Compound; Case; Theory; Remark; ¹⁷⁷Hf isotropic hyperfine parameter a_iso [MHz]; ¹⁷⁷Hf dipolar HFC A_dip (A∥ = A_iso + 2A_dip) [MHz]
monoclinic hafnium dioxide; La_Hf-F_O pair, charge +1, spin 1/2, on the O site with 3 Hf at a mean 2.08 Å, about C1 symmetry, nucleus: Hf with 7 O at 2.02 to 2.28 Å, 3.92 Å from the atom with the most spin; DD-PBE0 on HSE06 geometries; the isotropic part lacks core polarization; 3.97; 3.33